Q: What does r2SCAN+rVV10 give for zinc-blende AlN doped with 18.8% Mg on the cation sublattice and compensated by 6.25% vacancies on the N sublattice (fully relaxed Al39Mg9N45 supercell, one special quasi-random structure)?
A: The V per cation is 22.05 Å3.

Q: What does RPBE//rev-vdW-DF2 give for the reaction Sc(MeCp)3* → Sc(cyclo[C(CH2)CHCHCHCH])(MeCp)2* + H* on Al/Sc-terminated Al3Sc(111) precovered with 6.9 H per nm² (2.03 nm² cell) (remark: the surface itself rearranges; the barrier may be too high, as the path starts above the reactants' lowest state; the search may have missed a lower arrangement of the layer; the reactant is unbound in this method, so this means little)?
A: The barrier height from the adsorbed reactant to the transition state is 1.53 eV.

Q: What does RPBE//rev-vdW-DF2 give for the surface reaction O2(ad) → 2 O(ad) on Ir(211) with coadsorbed CH2CHCH2 (1.8 nm⁻²) (slab area 1.09 × 10⁻¹⁴ cm² per cell) (remark: any barrier to entering the layer is left out; no saddle was found on the path)?
A: The top of the proposed energy profile, with the gas-phase reactant as the zero of energy is -1.91 eV.

Task: estimate the optB88-vdW//rev-vdW-DF2 result for atomic H adsorbed on Ru(10-15) precovered with 1.8 dmbd per nm² (1.69 nm² cell, dmbd: 2,3-dimethylbutadiene) (remark: the same calculation in rev-vdW-DF2 missed its lab check on clean surfaces).
Answer: formation energy relative to H2(g) -0.59 eV

Q: What does r²SCAN give for a pair made of substitutional oxygen and substitutional tin (O(C)–Sn(C)) in diamond (carbon) (charge +1, Cs symmetry, atom: the defect's O, with 2 C and 1 Sn as neighbours)?
A: The on-site force constant along the stiffest axis (all other atoms fixed) is 48.8 eV/Å², the self-force constant along the middle principal axis with the rest of the lattice frozen is 30.5 eV/Å² and the on-site force constant along the softest direction (all other atoms fixed) is 20.0 eV/Å².

Task: estimate the DD-RSH-CAM result for a rhenium dopant on an aluminum site (Re(Al)) in InAl7N8 in Cm (chemically ordered alloy, 4b site, 4 N neighbors, mean bond length 1.90 Å).
Answer: nearest-neighbour Re–N distance, charge state +1 1.93 Å, Re off-site displacement, q = +1 0.23 Å, nearest-neighbour Re–N distance, charge state 0 2.00 Å, Re off-site displacement, q = 0 0.30 Å, nearest-neighbour Re–N distance, charge state -1 2.11 Å and Re off-site displacement, q = -1 0.20 Å

Task: estimate the GGA-PBEsol result for B diffusion along the Σ13 (510)[001] symmetric tilt grain boundary in bcc Mo (remark: the same calculation in r2SCAN missed its lab check).
Answer: excess energy of B on a substitutional site over the most favorable B configuration there 1.84 eV and ΔE(B_i) relative to the most stable B state there 0.00 eV

Q: What does ωB97X-D3(BJ) give for the gas-phase reaction SiH[N(CH3)2]3 + BH3 → SiH2[N(CH3)2]2 + BH2N(CH3)2?
A: The singlet TS entropy relative to isolated reactants (T = 298 K, p = 1 bar) is -161.0 J/(mol K) and the ZPE contribution to ΔH‡ relative to the separated reactants on the singlet surface is 17.6 kJ/mol.

Q: What does PBEsol ΔSCF on r2SCAN geometries give for a pair made of a titanium dopant on a silicon site and a fluorine interstitial defect (Ti(Si)–F(i)) in 4H-silicon carbide (4H polytype, charge +1, on the Si site with 4 C at 1.88 to 1.89 Å, atom: Ti with 1 F at 1.86 Å, 4 C at 1.99 to 2.11 Å and 3 Si at 2.55 Å, part of the defect) (remark: such values missed their lab check, which had only other elements)?
A: The Ti 2p binding energy minus that of titanium substituting for silicon in charge state 0 is 0.26 eV.

Task: estimate the ωB97X-D3(BJ) result for the product complex of the gas-phase protolysis TaH3Cp2 + PH3 → TaH3(PH2)Cp + CpH (singlet).
Answer: Ta–C distance (bond broken in the reaction) 2.75 Å, tantalum-carbon bond order from Mayer analysis for the bond that the reaction breaks 0.46, H–P distance (bond broken in the reaction) 3.40 Å, hydrogen-phosphorus bond order from Mayer analysis for the bond that the reaction breaks 0.00, Ta-P bond distance (bond that forms during the reaction) 2.34 Å and Mayer bond index of the Ta-P bond that the reaction creates 1.53

Task: estimate the ωB97X-V result for the transition state of the gas-phase ligand exchange MoO2(acac)2 + BH3 → MoH(O)2(acac) + BH2OC(CH3)(CHC(CH3)(O)) (singlet path, step 1 of 2; acac: acetylacetonate).
Answer: Mo–O distance (bond broken in the reaction) 2.16 Å, molybdenum-oxygen bond order from Mayer analysis for the bond that the reaction breaks 0.57, B–H distance (bond broken in the reaction) 1.23 Å, boron-hydrogen bond order from Mayer analysis for the bond that the reaction breaks 0.79, Mo-H bond distance (bond that forms during the reaction) 2.24 Å and Mayer bond index of the Mo-H bond that the reaction creates 0.22

Q: What does r2SCAN with HSE06 band edges give for a barium dopant on an aluminum site (Ba(Al)) in InAlP2 in P-4m2 (under the most favourable growth conditions for the dopant, Δμ_Ba = -2.41 eV and Δμ_Al = -1.19 eV relative to the elemental phases) (remark: not converged with the cell's size; not checked against measurements)?
A: The formation energy E_f of the defect with charge +2 for a Fermi level at the top of the valence band is 2.88 eV, the formation energy E_f of the defect with charge +1 for a Fermi level at the top of the valence band is 3.06 eV, the formation energy E_f of the defect with charge -1 for a Fermi level at the top of the valence band is 3.90 eV and the formation energy (E_F = E_g/2) is 2.76 eV.

Q: What does r²SCAN give for an O atom (bonded to 3 In; 3.21 Å from the defect) at interstitial H (charge -1; as H on metal; nearest metals Zn at 1.7 Å, In at 1.8 Å, Zn at 2.8 Å, Ga at 3.1 Å and In at 3.2 Å) in amorphous In-Ga-Zn oxide (In:Ga:Zn = 3:1:1) (remark: such values missed their lab check; a learned potential made the glass; usually not the lowest form at this charge)?
A: The C_Q (e²qQ/h) of ¹⁷O is 5.33 MHz and the asymmetry η_Q of the quadrupole coupling tensor is 0.62.

Q: What does rev-vdW-DF2 give for the band of the antisymmetric Al-O stretch of OH bonded to Al (one mode per cell) at the reacting site before the step Al-O-H* + HfCl4 → Al-O-HfCl3* + HCl (earlier: AlMe3 monomer binds at O-H and loses Me as CH4, then H2O replaces the grafted group's Me with OH, releasing CH4 (twice)) on (101) surface of α-cristobalite SiO2 with 4.9 Q³ silanols/nm² (computational cell 1.6 nm² in area)?
A: The average length of the bonds undergoing the stretching vibration is 1.736 Å.

Q: What does r2SCAN+rVV10 give for o-ZrO2 (Pca2₁, polar) with 1.56% of O sites vacant and uncompensated ((001) film strained -2% biaxially, Zr32O63 model cell, uniform switching in which each polar layer turns spacer and each spacer turns polar)?
A: The mean anion–cation relative displacement is 0.613 Å and the path-averaged dynamical charge of the anion is -2.08 e.

Q: What does r2SCAN+rVV10 give for the band of the O-H stretch of weakly hydrogen-bonded OH bonded to two Al (2 modes per cell) at the reacting site before the step O-H* + O-HfCl3* → (O)2HfCl2* + HCl (earlier: HfCl4 binds at O-H and loses Cl as HCl) on hydroxylated α-Al2O3(0001) (15.3 bridging OH/nm²) (computational cell 1.4 nm² in area) (remark: such values missed their lab check in r2SCAN+rVV10)?
A: The ω_harm (intensity-weighted mean) is 3732 cm⁻¹ and the ν̃_harm with H replaced by ²H is 2717 cm⁻¹.

Q: What does r²SCAN give for a pair made of a sulfur dopant on a nitrogen site and a missing gallium atom (S(N)–v(Ga)) in hexagonal gallium nitride (spin-polarized, total moment 1 μB at charge state -1 and 0 μB at charge state -2) (remark: this method missed its lab check)?
A: The (−1/−2) level relative to the valence band maximum is 1.39 eV and the (−1/−2) level's depth below the conduction band minimum is 0.98 eV.

Q: What does r2SCAN on HSE06 geometries give for Rh on Zr's site in monoclinic ZrO2 in P21/c (charge 0, spin 1/2, about C1 symmetry, nucleus: Zr with 7 O at 2.07 to 2.27 Å, 3.61 Å from the atom with the most spin)?
A: The N↑ − N↓ in the atom's Voronoi cell is 0.003 electrons.

Task: estimate the HSE06 (partly with r2SCAN force constants) + T-matrix and Boltzmann transport result for a platinum dopant on a gallium site (Pt(Ga)) in indium gallium zinc oxide in R3m (ordered cell, charge-neutral, 1 unpaired e⁻, n_d = 1e20 cm⁻³, isotropic average) (remark: the same calculation in r2SCAN missed its lab check; leaves out scattering by the defect's spin or reorientation; the real, disordered material conducts heat much less well; probably a little high, from the phonon mesh).
Answer: relative reduction in κ_ph (300 K) 32 % and 1/κ_defective − 1/κ_pristine at 300 K 19 m K/kW

Task: estimate the B2GP-PLYP-D3(BJ)//ωB97X-D3(BJ) result for the gas-phase ion-pair formation e⁻ + In(NMe2)3 → In(NMe2)2⁻ + NMe2⁺ (rearranged) + e⁻ (remark: not checked against measurements).
Answer: thermodynamic energy threshold E_thr at 0 K 6.07 eV

Q: What does r2SCAN+rVV10 give for the reaction Ta-O + CH3OH → Ta-OCH3 + H-O of one molecule with one Ta-O bond in amorphous phase of Ta2O5 (one scissile bond of 1.9 Å selected for a low-lying transition state, with 6 O around the target Ta and 2 Ta around the leaving O, whose other bond is at 130° to it) (remark: this method missed its lab check on reaction energies; a learned potential made the glass; other bonds change too; the search is unsure in glasses with a metal; the attacked bond doesn't fully break)?
A: The ΔG of reaction at 25 °C, 1 bar per gas is 0.02 eV, the ΔG of reaction at 400 °C, 1 bar per gas is 0.77 eV and the ΔG of reaction at 900 °C, 1 bar per gas is 1.71 eV.

Q: What does PBEsol on HSE06 geometries give for Ge on Ga's site next to interstitial O in beta-Ga2O3 in C2/m (charge 0, spin 1/2, on the Ga site with 4 O at a mean 1.84 Å, about C1 symmetry) (remark: this charge is never the stable one)?
A: The spin population summed over all Ga atoms is 0.00 electrons, the spin population summed over all Ge atoms is 0.00 electrons and the spin population summed over all O atoms is 1.00 electrons.

Task: estimate the r2SCAN ΔSCF on r2SCAN+rVV10 geometries result for a C atom (bonded to O and 2 Co, and to N of the surface) of intact adsorbed dicobalt hexacarbonyl tert-butylacetylene on bare β-Si3N4(0001) (coverage 0.67 per nm²) (remark: not checked against measurements; the surface is metastable, as it has a lower form; partly dissociated, with a bond stretched by over 18%; at best metastable, as a reacted form is lower; a bond of the surface opens; less sure, as electrons probably drifted into a level that the hole pulls down).
Answer: core-level C 1s binding-energy shift (relative to C bonded to O and Co in gaseous CCTBA, a mean over 6 such atoms) -1.26 eV and final-state (screening) part of the C 1s shift (relative to C bonded to O and Co in gaseous CCTBA, a mean over 6 such atoms) -2.37 eV

Q: What does HSE06 give for a pair made of substitutional bismuth and substitutional zinc (Bi(Si)–Zn(Si)) in diamond cubic silicon (charge 0, spin 1/2, about Cs symmetry, nucleus: Si with 3 Si at 2.33 to 2.34 Å and 1 Zn at 2.44 Å, with the most spin) (remark: probably depends on the cell's size; the isotropic part lacks core polarization)?
A: The Fermi-contact hyperfine coupling a for silicon-29 is -70.5 MHz and the ²⁹Si dipolar hyperfine coupling T (A∥ = a_iso + 2T) is -33.3 MHz.